subsurface interstitial C under the Si-terminated C54-TiSi2(111) surface, axes a < b < c, 1.5 C atoms/nm², most stable site up to 2.15 Å deep by rev-vdW-DF2 (remark: the clean surface is partly reconstructed; a host atom moved far off its site) => height of C above the clean surface's top atoms -0.68 Å, distance from C to the nearest Si 1.82 Å, distance from C to the nearest Ti 2.03 Å, Bader charge of C -1.74 e
Sc vacancy on the Al/Sc-terminated (100) surface of L1_2 Al3Sc, most stable bulk-truncated termination by RPBE (remark: not checked against measurements) => effective formation energy (against the bulk, stoichiometric crystal at 300 °C) 0.48 eV
the Σ79 (10 7 3)[-111] symmetric tilt grain boundary in fcc Cu by r2SCAN meta-GGA => radius of the largest interstitial hole, to the nearest nucleus 2.02 Å
adsorbate-free Ru(0001) against model SiOCH (methylated a-SiO2, 2.8 Si-bound CH3 and 1.4 OH per square nanometre), initial uptake of (2,4-dimethylpentadienyl)(ethylcyclopentadienyl)ruthenium after the inhibitor acetylacetone (enol) (100 Pa; a layer with a one-molecule gap in each cell wherever it stays), gas-phase precursor at a pressure of 10 Pa by transition-state theory on rev-vdW-DF2//r²SCAN+rVV10 (no better than guessing on published processes) (remark: this method missed its lab check on sticking probabilities; first steps on ideal surfaces, not a film's selectivity; one patch of a glass that a learned potential made; the slab may have a lower form; this approach missed its lab check on selectivity; uptake on Ru(0001) may be too high; uptake on SiOCH may be too low) => log10 of the uptake rate on Ru(0001) over that on SiOCH (250 °C) 9.2, log10 of the uptake rate on Ru(0001) over that on SiOCH (350 °C) 7.6